We ran DFT-PBEsol on Al Σ5 (001) twist GB (fcc) with Si (one segregated atom for every 0.80 nm² of boundary) (remark: the same calculation in r2SCAN missed its lab check) and found that its segregation energy from a substitutional site in bulk Al (negative if bound) (most stable site) is -0.20 eV.